First-principles data

r2SCAN meta-GGA run on Ag8MnO6 in R-3 finished: magnetization M = 0.19 μB per atom
rVV10 run on H4FeNiO4 in P2/m finished: magnetization M = 0.60 μB per atom
PBEsol+U run on CoK2F4 in Fmmm finished: magnetization M = 0.00 μB per atom
DFT (PBE) run on TiVO4 in Cmmm, +1% biaxial strain in the (001) plane finished: magnetization M = 0.17 μB per atom
mBJ run on ordered MnS0.5Se0.5 in C2/m, +1.6% uniaxial strain along [001] finished: magnetization M = 0.00 μB per atom
r2SCAN meta-GGA run on Sn2Al2CeLa in P-6m2 finished: magnetization M = 0.17 μB per atom
DFT-LDA run on ReMoSe4 in P-6m2 finished: magnetization M = 0.03 μB per atom
PBE+U run on TaNiLiO4 in C2 finished: magnetization M = 0.14 μB per atom